Calculations on a Zn atom (bonded to 3 O; 3.16 Å from the defect) at an O vacancy holding one H (charge +1; as H on metal; the missing O was bonded to 1 Ga and 3 Zn; nearest metals Ga at 1.9 Å, Zn at 2.1 Å, Zn at 2.7 Å, Zn at 3.3 Å and Zn at 3.4 Å) in low-density amorphous structure of InGaZnO₄ at 5.53 grams per cubic centimetre with LAK on r2SCAN geometries (remark: such values missed their lab check; a learned potential made the glass) yield a quadrupole coupling C_Q of ⁶⁷Zn of 47.4 MHz.